Relaxed structures from a DFT study of these cases:
- an O vacancy with 2 Y in place of 2 Hf beside it near the interface of monoclinic HfO2(001) on amorphous SiO2
- an O vacancy near the interface of monoclinic HfO2(001) on amorphous SiO2

They can include metastable forms and reference structures, such as a clean host or a free molecule. Learned potentials proposed many of the starting structures, and made any amorphous part.

A periodic cell (Hf48O177Si39Y2), relaxed in r2SCAN:
266
Lattice="11.4649 0 0 0.1224 11.5557 0 0 0 26.6217" pbc="T T T"
O 0.51 4.031 0.01
O 10.454 1.79 0.066
O 2.84 8.595 0.062
O 7.898 8.813 0.102
O 3.412 11.27 0.061
O 1.133 6.677 0.171
O 6.082 4.116 0.266
O 2.732 2.243 0.479
O 9.611 5.222 0.522
O 0.541 9.254 0.478
O 7.403 0.207 0.587
O 5.419 6.96 0.719
Hf 5.626 11.359 0.677
Hf 3.51 6.728 0.919
Hf 9.953 8.96 0.959
Hf 0.736 2.171 1.193
Hf 7.698 4.435 1.2
Hf 9.076 0.733 1.371
Hf 4.669 3.14 1.364
Hf 2.36 10.041 1.526
Hf 0.091 5.522 1.556
O 3.554 4.844 1.715
Hf 6.778 7.935 1.656
O 1.15 0.259 1.754
O 8.256 2.632 1.769
O 5.801 9.671 1.857
O 10.589 7.296 1.976
O 5.418 1.384 2.33
O 7.697 6.101 2.424
O 10.08 10.628 2.371
O 0.861 3.709 2.508
O 3.239 8.289 2.53
O 10.764 1.679 2.71
O 8.569 8.602 2.703
O 6.241 3.955 2.785
O 1.623 6.21 2.797
O 3.808 10.903 2.752
O 8.089 0.494 3.248
O 3.479 2.785 3.198
O 10.284 5.052 3.204
O 1.19 9.668 3.236
O 5.837 7.517 3.464
Hf 0.278 11.49 3.635
Hf 7.087 2.227 3.655
Hf 2.556 4.553 3.676
Hf 9.448 6.901 3.688
Hf 4.78 9.284 3.725
Hf 3.914 0.99 4.008
Hf 10.805 3.284 4.125
Hf 6.268 5.62 4.136
Hf 1.718 7.869 4.101
Hf 8.614 10.24 4.074
O 1.884 0.687 4.404
O 4.268 5.319 4.431
O 6.599 9.971 4.415
O 8.8 2.957 4.473
O 11.176 7.483 4.546
O 5.809 1.244 5.002
O 10.494 10.482 5.026
O 1.251 3.56 5.068
O 8.166 5.858 5.075
O 3.584 8.181 5.119
O 11.097 1.395 5.321
O 4.316 10.653 5.329
O 6.544 3.704 5.352
O 2.009 6 5.387
O 8.9 8.316 5.356
O 3.535 1.973 5.869
O 10.431 4.315 5.916
O 1.301 8.924 5.887
O 8.221 11.229 5.895
O 5.899 6.505 6.009
Hf 1.535 1.642 6.281
Hf 8.421 3.963 6.319
Hf 3.874 6.264 6.336
Hf 10.797 8.535 6.333
Hf 6.225 10.882 6.27
Hf 9.85 0.334 6.702
Hf 5.262 2.662 6.688
Hf 3.035 9.584 6.724
Hf 0.703 4.967 6.758
Hf 7.643 7.264 6.751
O 6.623 9.026 7.029
O 8.921 2.156 7.118
O 4.297 4.44 7.1
O 2.122 11.39 7.094
O 11.287 6.78 7.217
O 6.139 0.958 7.634
O 10.827 10.19 7.641
O 1.583 3.26 7.678
O 8.506 5.567 7.717
O 3.92 7.867 7.703
O 0.035 1.174 7.939
O 4.721 10.434 7.921
O 6.963 3.532 7.966
O 2.374 5.817 8.018
O 9.303 8.094 8.024
O 4.188 2.323 8.494
O 1.928 9.197 8.487
O 8.862 11.532 8.484
O 11.06 4.599 8.56
O 6.574 6.939 8.62
Hf 7.865 1.786 8.908
Hf 5.575 8.7 8.873
Hf 1.018 11.028 8.939
Hf 3.254 4.111 8.954
Hf 10.165 6.402 9.055
Hf 4.645 0.512 9.265
Hf 9.37 9.749 9.336
Hf 0.088 2.778 9.364
Hf 7.061 5.121 9.384
Hf 2.367 7.432 9.382
O 7.333 9.393 9.606
O 2.698 0.026 9.778
O 5.021 4.867 9.787
O 9.573 2.247 9.875
O 0.438 6.964 9.947
O 6.516 0.767 10.248
O 11.207 9.98 10.21
O 1.98 3.082 10.26
O 8.875 5.374 10.336
O 4.293 7.679 10.305
O 0.485 0.933 10.538
O 7.169 3.229 10.526
O 5.076 10.116 10.517
O 2.752 5.538 10.63
O 9.562 7.901 10.797
O 4.23 1.655 11.004
O 1.978 8.787 11.072
O 8.849 10.846 11.097
O 11.22 3.834 11.151
Hf 7.015 10.312 11.4
Hf 4.681 5.901 11.527
O 6.661 6.105 11.487
Hf 2.311 1.145 11.558
Y 9.101 3.55 11.666
Hf 5.964 2.167 11.777
Hf 11.467 8.2 11.752
Hf 3.658 9.359 11.786
Hf 1.403 4.56 11.958
Y 10.638 11.538 12.046
O 4.974 3.954 12.413
Hf 8.329 7.033 12.408
O 7.205 8.687 12.408
O 3.368 11.145 12.461
O 1.439 6.8 12.657
O 6.138 0.114 12.829
O 2.479 2.965 12.778
O 3.97 7.653 12.939
O 11.065 9.68 12.878
O 0.933 0.634 13.127
O 10.423 6.948 13.117
O 7.368 2.732 13.208
O 9.034 4.975 13.259
O 3.29 5.293 13.35
O 9.409 1.322 13.536
Si 3.834 3.489 13.537
O 0.255 4.636 13.571
Si 2.723 6.815 13.621
O 4.699 1.928 13.679
Si 10.421 5.498 13.942
Si 5.396 0.567 14.183
O 1.883 9.776 14.228
Si 8.19 1.928 14.32
O 8.196 7.178 14.432
Si 1.218 11.294 14.436
O 6.786 0.983 15.089
O 3.652 3.575 15.125
O 2.46 7.372 15.125
O 11.269 11.129 15.235
O 4.74 11.153 15.177
O 2.146 0.455 15.463
O 10.367 5.322 15.563
Si 1.944 8.848 15.572
O 9.334 9.258 15.614
Si 8.496 7.86 15.834
O 8.33 2.518 15.862
O 0.467 8.815 16.22
Si 10.711 9.906 16.15
Si 3.453 11.195 16.198
Si 6.954 1.926 16.53
Si 4.324 3.757 16.549
O 7.061 8.062 16.541
O 2.984 9.674 16.53
O 5.767 2.984 16.607
O 4.514 5.341 16.714
O 9.319 7.068 17.022
Si 10.397 5.867 17.074
O 0.426 6.397 17.42
O 3.737 0.483 17.508
O 3.326 3.12 17.639
O 4.744 7.842 17.642
O 10.421 10.488 17.62
O 7.023 1.018 17.831
Si 6.233 8.47 17.834
O 6.325 10.08 17.84
Si 4.297 6.322 17.975
O 10.087 4.812 18.309
Si 3.118 1.707 18.394
O 2.791 6.26 18.484
O 1.563 1.44 18.704
Si 1.25 6.538 18.798
Si 6.97 11.227 18.768
O 5.281 5.723 19.104
Si 10.058 10.786 19.153
O 6.749 7.896 19.28
O 8.445 10.881 19.325
O 1.126 8.012 19.413
O 10.645 0.61 19.582
O 3.993 1.791 19.736
Si 10.816 4.526 19.762
Si 0.458 1.538 19.899
O 11.34 3.023 19.937
O 0.651 5.485 19.861
O 5.89 11.378 19.945
Si 6.282 6.548 20.061
O 10.65 9.625 20.109
O 7.538 5.606 20.371
Si 0.662 9.079 20.502
O 1.787 10.258 20.482
Si 4.802 0.834 20.751
O 9.864 4.814 21.039
O 1.198 1.106 21.295
O 5.455 6.838 21.436
O 5.881 1.735 21.526
O 3.663 0.065 21.636
Si 8.393 5.05 21.626
Si 2.179 11.317 21.662
O 5.216 4.205 21.909
O 0.594 8.494 22.013
O 7.744 3.641 22.164
Si 6.245 3.042 22.379
Si 5.013 5.701 22.509
O 8.345 6.197 22.788
O 3.52 5.819 23.05
O 1.682 10.629 23.065
Si 0.731 9.317 23.404
O 5.982 5.787 23.803
O 6.026 2.518 23.902
O 10.739 9.759 23.923
Si 7.356 6.57 24.037
O 10.092 0.649 24.297
O 1.636 4.718 24.299
O 7.052 8.126 24.276
O 11.242 2.922 24.371
Si 3.163 5.168 24.506
O 8.24 10.363 24.472
O 3.496 1.391 24.553
O 1.308 8.358 24.566
O 10.614 5.413 24.733
Si 9.769 10.715 24.779
Si 4.755 2.415 24.881
O 4.05 3.858 24.878
Si 0.29 4.314 25.027
Si 11.064 1.557 25.172
Si 7.228 9.388 25.294
O 8.057 5.969 25.377
O 1.09 0.995 25.637
O 3.417 6.207 25.659
O 5.891 10.17 25.692
Si 9.629 6.144 25.78
Si 2.725 1.038 25.944
O 10.082 7.657 25.981
Si 1.344 8.162 26.167
O 5.163 1.794 26.342
O 9.936 10.714 26.395

A periodic cell (Hf48O177Si39Y2, charge -2), relaxed in r2SCAN:
266
Lattice="11.4649 0 0 0.1224 11.5557 0 0 0 26.6217" pbc="T T T"
O 0.521 4.062 0.04
O 10.48 1.812 0.086
O 1.139 6.724 0.148
O 2.868 8.62 0.087
O 7.925 8.814 0.095
O 3.442 11.294 0.077
O 6.162 4.144 0.27
O 2.768 2.274 0.502
O 9.65 5.288 0.504
O 0.581 9.306 0.506
O 7.445 0.213 0.621
Hf 5.664 11.384 0.724
O 5.421 6.994 0.779
Hf 3.509 6.761 0.984
Hf 9.985 9.008 0.974
Hf 0.769 2.214 1.217
Hf 7.763 4.473 1.222
Hf 9.112 0.772 1.403
Hf 4.745 3.18 1.391
Hf 0.139 5.575 1.576
Hf 2.41 10.082 1.561
O 3.606 4.859 1.718
Hf 6.816 7.96 1.679
O 1.194 0.299 1.756
O 8.308 2.667 1.77
O 5.861 9.704 1.881
O 10.63 7.343 1.966
O 5.488 1.423 2.353
O 7.752 6.148 2.43
O 10.136 10.673 2.372
O 0.928 3.757 2.524
O 3.303 8.348 2.565
O 10.812 1.733 2.712
O 8.616 8.656 2.703
O 6.3 4.004 2.788
O 1.716 6.275 2.763
O 3.882 10.961 2.754
O 3.586 2.85 3.245
O 10.355 5.117 3.209
O 8.16 0.554 3.283
O 1.266 9.733 3.276
O 5.918 7.581 3.503
Hf 7.148 2.288 3.689
Hf 2.631 4.608 3.696
Hf 9.506 6.969 3.708
Hf 0.337 11.554 3.656
Hf 4.851 9.343 3.763
Hf 3.984 1.037 4.05
Hf 10.879 3.339 4.149
Hf 8.67 10.286 4.107
Hf 6.333 5.671 4.167
Hf 1.79 7.921 4.15
O 1.949 0.78 4.377
O 8.865 3.051 4.446
O 4.332 5.409 4.421
O 6.659 10.038 4.437
O 11.241 7.568 4.528
O 5.891 1.304 5.032
O 10.562 10.541 5.022
O 1.336 3.623 5.075
O 8.239 5.927 5.073
O 3.675 8.242 5.158
O 11.158 1.462 5.294
O 6.606 3.768 5.34
O 8.963 8.386 5.346
O 4.385 10.72 5.344
O 2.079 6.07 5.374
O 3.615 1.98 5.928
O 10.513 4.362 5.925
O 1.39 8.928 5.94
O 8.289 11.255 5.929
O 5.976 6.547 6.044
Hf 1.6 1.69 6.295
Hf 8.486 4.037 6.323
Hf 10.858 8.631 6.348
Hf 6.287 10.955 6.32
Hf 3.944 6.348 6.372
Hf 9.903 0.426 6.722
Hf 5.345 2.729 6.732
Hf 0.789 5.038 6.777
Hf 7.711 7.35 6.789
Hf 3.133 9.643 6.787
O 2.112 11.392 7.006
O 8.93 2.215 7.059
O 4.34 4.492 7.06
O 6.713 9.111 7.062
O 11.345 6.851 7.178
O 10.908 10.286 7.616
O 6.231 1.02 7.675
O 1.674 3.32 7.675
O 8.599 5.638 7.702
O 4.039 7.907 7.765
O 0.102 1.269 7.874
O 7.023 3.628 7.927
O 4.809 10.506 7.945
O 2.454 5.889 8.013
O 9.377 8.197 8.007
O 8.892 0.118 8.539
O 4.378 2.459 8.579
O 11.169 4.704 8.558
O 2.109 9.299 8.567
O 6.727 7.065 8.663
Hf 7.904 1.896 8.948
Hf 1.059 11.091 8.931
Hf 3.346 4.188 8.952
Hf 10.239 6.505 9.01
Hf 5.75 8.843 8.987
Hf 0.138 2.836 9.323
Hf 4.756 0.581 9.354
Hf 7.139 5.185 9.392
Hf 2.56 7.507 9.442
Hf 9.436 9.866 9.408
O 2.73 0.376 9.527
O 9.631 2.515 9.712
O 5.093 4.99 9.728
O 7.412 9.639 9.687
O 0.544 6.992 9.927
O 11.387 9.818 10.09
O 2.078 3.142 10.241
O 6.683 0.803 10.323
O 8.967 5.541 10.303
O 4.499 7.752 10.386
O 0.439 0.992 10.459
O 7.231 3.349 10.485
O 5.129 10.268 10.564
O 2.855 5.556 10.664
O 9.655 7.991 10.757
O 4.354 1.543 11.14
O 11.346 3.793 11.169
O 2.181 8.579 11.152
O 9.056 10.848 11.165
Hf 2.29 1.353 11.365
O 6.766 6.065 11.463
Y 9.19 3.724 11.609
Hf 4.804 5.839 11.573
Hf 0.148 8.193 11.58
Hf 7.1 10.554 11.751
Hf 3.991 9.259 11.92
O 2.703 10.914 11.916
Hf 6.262 2.082 11.967
Hf 1.485 4.58 12.038
O 7.106 8.639 12.157
Hf 8.366 7.155 12.305
O 8.316 1.941 12.521
O 5.151 3.983 12.506
Y 10.03 0.357 12.581
O 1.482 6.707 12.665
O 11.529 9.948 12.691
O 2.584 2.935 12.777
O 4.095 7.415 12.952
Si 1.469 10.708 12.969
O 0.893 0.694 13.092
O 10.501 7.116 13.053
O 8.988 5.194 13.246
O 5.13 10.243 13.278
O 3.253 5.155 13.419
O 0.143 4.671 13.539
Si 3.98 3.382 13.56
Si 2.78 6.698 13.618
O 8.335 10.906 13.593
O 4.957 1.962 13.662
O 2.246 9.516 13.833
Si 5.069 0.242 13.908
Si 10.409 5.68 13.902
O 8.273 7.549 14.343
O 3.444 0.234 14.579
O 10.372 11.23 15.048
O 2.451 7.29 15.107
Si 8.705 11.03 15.138
O 3.751 3.474 15.163
Si 2.057 8.847 15.316
O 5.798 0.153 15.414
O 10.397 5.639 15.537
Si 8.191 8.065 15.83
O 0.525 9.164 15.776
O 8.134 0.863 15.901
O 1.207 0.06 16.025
O 8.43 9.687 15.986
Si 2.958 11.327 15.982
Si 11.472 10.683 16.128
O 3.068 9.701 16.242
Si 6.595 1.144 16.399
O 5.989 2.673 16.399
Si 4.6 3.538 16.51
O 6.731 7.748 16.465
O 4.811 5.128 16.786
Si 10.294 6.2 17.037
O 9.19 7.373 16.952
O 3.495 0.479 17.265
O 0.24 6.856 17.507
O 10.726 10.687 17.546
O 3.627 3.038 17.709
O 4.535 7.63 17.742
Si 6.053 8.2 17.839
O 6.597 0.739 17.975
Si 4.181 6.059 17.952
O 6.262 9.772 18.033
O 2.592 5.959 18.137
O 10.028 5.033 18.205
Si 3.168 1.631 18.337
O 1.595 1.594 18.71
Si 1.242 6.591 18.738
Si 6.951 10.966 18.864
Si 10.187 10.784 19.063
O 6.67 7.532 19.198
O 8.557 10.763 19.157
O 4.918 5.545 19.301
O 1.507 7.975 19.527
O 4.079 1.399 19.627
Si 10.733 4.608 19.639
O 10.7 0.592 19.666
O 11.239 3.08 19.793
O 0.572 5.555 19.783
Si 0.467 1.626 19.877
O 10.827 9.538 19.895
Si 6.111 6.302 20.073
O 6.05 11.09 20.218
O 7.338 5.305 20.343
Si 0.824 9.092 20.46
O 1.851 10.355 20.478
Si 4.896 0.653 20.784
O 9.781 4.842 20.93
O 1.254 1.223 21.272
O 5.903 1.713 21.46
O 5.464 6.758 21.497
Si 8.32 4.969 21.579
O 3.702 0.07 21.749
Si 2.204 11.413 21.673
O 5.228 4.149 22.023
O 0.653 8.573 21.991
O 7.776 3.559 22.224
Si 6.267 2.961 22.395
Si 5.028 5.655 22.598
O 8.268 6.184 22.675
O 3.533 5.799 23.119
O 1.645 10.735 23.059
Si 0.742 9.391 23.392
O 6.047 2.396 23.901
O 5.998 5.802 23.881
O 10.725 9.785 23.881
Si 7.382 6.596 23.995
O 7.086 8.157 24.247
O 10.119 0.673 24.304
O 11.217 2.958 24.403
O 1.703 4.632 24.353
O 8.249 10.397 24.48
O 3.515 1.407 24.588
Si 3.206 5.144 24.58
O 1.337 8.465 24.575
O 10.707 5.483 24.731
Si 9.783 10.738 24.776
Si 4.798 2.393 24.91
O 4.148 3.862 24.913
Si 0.318 4.331 25.057
Si 11.079 1.58 25.194
O 8.151 6.016 25.296
Si 7.247 9.404 25.3
O 1.115 1.036 25.645
O 3.433 6.192 25.723
O 5.918 10.189 25.718
Si 9.696 6.211 25.764
Si 2.744 1.064 25.98
O 10.136 7.728 25.964
Si 1.367 8.22 26.178
O 5.211 1.807 26.375
O 9.97 10.734 26.384

A periodic cell (Hf48O177Si39Y2, charge -4), relaxed in r2SCAN:
266
Lattice="11.4649 0 0 0.1224 11.5557 0 0 0 26.6217" pbc="T T T"
O 10.539 1.784 0.103
O 0.498 4.125 0.091
O 2.857 8.642 0.086
O 7.911 8.816 0.089
O 3.46 11.303 0.091
O 1.173 6.729 0.178
O 6.078 4.191 0.276
O 2.704 2.264 0.434
O 9.578 5.289 0.533
O 0.553 9.301 0.508
O 7.407 0.247 0.554
Hf 5.658 11.405 0.725
O 5.387 7.011 0.802
Hf 3.463 6.768 1.006
Hf 9.968 9.007 0.985
Hf 7.692 4.468 1.228
Hf 9.126 0.758 1.363
Hf 0.787 2.219 1.412
Hf 4.69 3.172 1.392
Hf 0.089 5.572 1.586
Hf 2.404 10.091 1.572
O 1.165 0.262 1.734
O 8.181 2.648 1.729
O 3.58 4.866 1.732
Hf 6.798 7.959 1.684
O 5.876 9.72 1.89
O 10.612 7.361 1.981
O 5.438 1.429 2.34
O 10.104 10.641 2.365
O 7.716 6.138 2.456
O 10.482 1.734 2.645
O 0.907 3.916 2.57
O 3.323 8.359 2.556
O 8.591 8.638 2.713
O 6.247 4 2.806
O 1.728 6.332 2.76
O 3.878 10.962 2.763
O 8.071 0.502 3.23
O 3.488 2.825 3.215
O 10.315 5.122 3.234
O 1.269 9.747 3.271
O 5.893 7.573 3.505
Hf 0.242 0.145 3.599
Hf 7.16 2.268 3.654
Hf 2.592 4.626 3.7
Hf 9.502 6.946 3.708
Hf 4.855 9.35 3.757
Hf 3.97 1.041 4.053
Hf 10.932 3.242 4.09
Hf 1.776 7.965 4.113
Hf 8.694 10.294 4.077
Hf 6.32 5.665 4.17
O 2.026 0.639 4.524
O 8.851 3 4.468
O 4.323 5.382 4.455
O 11.236 7.573 4.531
O 6.673 10.004 4.456
O 5.882 1.307 5.021
O 10.553 10.57 5.031
O 1.382 3.598 5.123
O 8.226 5.918 5.099
O 3.658 8.242 5.148
O 11.178 1.47 5.337
O 6.611 3.781 5.365
O 2.059 6.066 5.386
O 8.961 8.372 5.365
O 4.412 10.706 5.358
O 3.631 2.037 5.926
O 10.53 4.334 5.917
O 1.378 8.961 5.927
O 8.29 11.305 5.896
O 5.959 6.579 6.037
Hf 1.623 1.702 6.294
Hf 8.525 4.015 6.3
Hf 10.861 8.619 6.328
Hf 6.31 10.94 6.295
Hf 3.927 6.34 6.359
Hf 9.934 0.382 6.689
Hf 5.36 2.735 6.712
Hf 3.12 9.648 6.749
Hf 0.773 5.021 6.761
Hf 7.717 7.317 6.774
O 8.993 2.207 7.108
O 4.393 4.52 7.122
O 6.734 9.098 7.084
O 2.195 11.435 7.1
O 11.321 6.831 7.18
O 6.232 1.028 7.648
O 10.919 10.257 7.633
O 1.677 3.329 7.724
O 8.593 5.624 7.724
O 4.015 7.932 7.75
O 0.125 1.257 7.932
O 4.815 10.497 7.937
O 7.053 3.601 7.96
O 2.462 5.897 8.019
O 9.366 8.168 8.021
O 8.826 0.034 8.484
O 2.037 9.28 8.511
O 4.326 2.425 8.553
O 11.146 4.677 8.582
O 6.66 6.992 8.648
Hf 7.957 1.847 8.902
Hf 5.683 8.778 8.929
Hf 1.104 11.098 8.915
Hf 3.347 4.195 8.965
Hf 10.255 6.501 9.042
Hf 4.742 0.583 9.29
Hf 0.205 2.868 9.373
Hf 7.126 5.17 9.396
Hf 2.505 7.53 9.439
Hf 9.402 9.812 9.373
O 2.765 0.198 9.69
O 7.394 9.454 9.707
O 9.688 2.337 9.841
O 5.107 4.902 9.853
O 0.55 7.076 9.875
O 6.634 0.792 10.247
O 11.295 10.05 10.184
O 2.115 3.147 10.292
O 8.934 5.494 10.352
O 4.458 7.706 10.392
O 0.553 1.012 10.518
O 7.277 3.264 10.486
O 5.152 10.211 10.509
O 2.844 5.596 10.63
O 9.707 7.925 10.745
O 4.37 1.571 11.102
O 2.142 8.814 11.089
O 8.926 10.85 11.096
O 11.376 3.912 11.189
Hf 2.352 1.207 11.523
Y 9.223 3.659 11.628
Hf 4.747 5.914 11.614
O 6.73 6.091 11.556
Hf 7.06 10.41 11.591
Hf 0.129 8.296 11.693
Hf 6.209 2.145 11.819
Y 10.586 0.057 11.941
Hf 3.86 9.469 11.883
Hf 1.585 4.599 12.023
Hf 8.46 7.018 12.348
O 7.488 8.709 12.382
O 3.002 11.118 12.369
O 5.062 3.824 12.51
O 1.486 6.869 12.565
O 2.576 2.903 12.84
O 11.13 9.775 12.796
O 7.2 0.569 12.897
O 4.019 7.755 13.03
O 7.647 2.92 13.104
O 5.428 10.451 13.123
O 9.265 5.065 13.215
O 10.524 7.112 13.188
O 0.789 0.807 13.266
O 3.341 5.419 13.294
Si 4.033 3.071 13.529
O 0.442 4.769 13.639
Si 2.736 6.902 13.577
Si 8.408 1.55 13.672
O 4.781 1.561 13.651
Si 10.59 5.632 13.943
Si 5.042 0.013 14.253
O 1.662 9.908 14.347
O 8.099 7.035 14.384
Si 0.888 11.373 14.514
O 3.875 3.501 15.047
O 2.287 7.424 15.065
O 3.932 11.043 15.137
O 10.831 11.097 15.084
O 8.176 1.649 15.348
O 6.126 0.185 15.438
Si 1.614 8.82 15.545
O 10.497 5.473 15.579
O 8.946 9.225 15.629
O 1.537 0.429 15.844
Si 8.245 7.747 15.776
O 11.52 8.684 15.957
Si 10.375 9.849 16.008
Si 6.87 1.353 16.248
O 6.78 7.886 16.446
Si 2.916 11.096 16.362
O 5.943 2.691 16.486
Si 4.565 3.544 16.48
O 2.451 9.568 16.744
O 4.749 5.122 16.793
O 9.055 6.985 17.008
Si 10.281 5.943 17.09
O 3.467 2.944 17.506
O 10.296 10.406 17.521
O 0.162 6.665 17.643
O 3.441 0.271 17.652
O 7.164 0.778 17.749
O 4.57 7.684 17.668
Si 6.071 8.314 17.803
Si 4.197 6.123 17.934
O 6.264 9.902 17.925
O 10.034 4.767 18.243
O 2.618 5.978 18.156
Si 3.074 1.665 18.39
O 1.498 1.667 18.736
Si 7.01 11.079 18.743
Si 1.223 6.42 18.817
Si 10.067 10.607 19.084
O 6.64 7.691 19.207
O 4.975 5.641 19.268
O 8.461 10.661 19.374
O 10.698 0.405 19.544
O 3.99 1.763 19.707
Si 10.713 4.437 19.705
O 1.418 7.771 19.664
O 0.652 5.25 19.78
Si 0.373 1.493 19.888
O 10.77 9.39 19.907
O 5.949 11.38 19.929
O 11.036 2.884 19.975
Si 6.128 6.426 20.073
O 7.375 5.454 20.337
Si 0.755 8.964 20.505
O 1.809 10.206 20.458
Si 4.824 0.816 20.71
O 9.784 4.879 20.958
O 1.172 1.062 21.254
O 5.852 1.745 21.521
O 5.438 6.831 21.49
O 3.671 0.039 21.58
Si 8.315 5.035 21.587
Si 2.187 11.291 21.623
O 5.202 4.211 21.976
O 0.57 8.509 22.047
O 7.734 3.619 22.182
Si 6.227 3.029 22.408
Si 4.997 5.708 22.581
O 8.269 6.226 22.699
O 1.712 10.624 23.031
O 3.507 5.853 23.106
Si 0.727 9.357 23.425
O 6.026 2.497 23.92
O 5.982 5.823 23.851
O 10.734 9.832 23.893
Si 7.36 6.624 24.013
O 7.065 8.182 24.242
O 10.099 0.716 24.333
O 11.363 2.916 24.449
O 1.64 4.786 24.374
O 8.244 10.404 24.469
O 3.524 1.388 24.574
Si 3.17 5.203 24.58
O 1.311 8.424 24.594
O 10.608 5.395 24.746
Si 9.77 10.778 24.783
Si 4.754 2.424 24.916
O 4.062 3.874 24.853
Si 0.309 4.334 25.114
Si 11.153 1.537 25.237
O 8.096 6.025 25.315
Si 7.234 9.427 25.308
O 1.134 0.8 25.493
O 3.476 6.227 25.721
O 5.892 10.19 25.704
Si 9.65 6.185 25.784
Si 2.699 1.025 25.95
O 10.124 7.691 25.967
Si 1.358 8.22 26.204
O 5.192 1.849 26.371
O 9.948 10.732 26.386
